[HSE06 hybrid DFT] In3NAsSb (#44), Cd on the In site (site 1 of 3), 1 in 15: substitution energy E_sub = 0.0 eV
[r²SCAN+D4] Ga4BP4Sb (#160), (11-20) facet, 7.6 Å film: EA = 4.3 eV
[r2SCAN meta-GGA] YAu2 (#139), Zn on the Au site, 1 in 18: density of states within about 0.4 eV of the Fermi energy = 0.352 states/eV per atom
[r2SCAN meta-GGA] CoTeI, neutral missing Co atom in a sheet, 36-atom cell (remark: doubtful): EA = 4.7 eV
[mBEEF] AgSn2GeAs4 (#121), neutral Ge-on-Sn antisite, 32-atom cell, from the pure elements (remark: doubtful: it includes the strain energy of another functional's geometry): defect formation enthalpy ΔH_f = 0.2 eV
[HSE12+SOC] lead selenide (PbSe) (#194), (10-10) facet, 14.6 Å film: ionization potential = 4.9 eV
[DFT (PBEsol)] Ba2Sr6Au (#225), (111) facet, 14.1 Å film (remark: doubtful): density of states within about 0.2 eV of the Fermi energy = 1.296 states/eV per atom
[r2SCAN meta-GGA] Sc4ZrN5 (Immm), (010) surface, 6.7 Å film: nearest-neighbor distance averaged over all atoms = 2.205 Å, slab thickness d between the centres of the outermost atoms = 4.505 Å, closest atom–atom distance = 2.141 Å
[vdW-DF2] 2H-BaNiO3 (P63/mmc), Sb substituting for Ni, 1 in 12: total magnetic moment per cell = 1 μ_B, largest local magnetic moment (spin contribution) = 0.328 μ_B
[DFT (PBEsol)] HfSnS3Se (#44), (110) facet, 5.2 Å film: computed energy band gap = 0.9 eV
[HSE06 hybrid DFT] W3GeSi5, slab cut parallel to the (110) plane, about 9 Å thick: computed energy band gap = 0.0 eV
[PET-OMAD-S (machine-learned potential)] MgCdZn2S4 (I-42m): enthalpy of formation = -0.9 eV per atom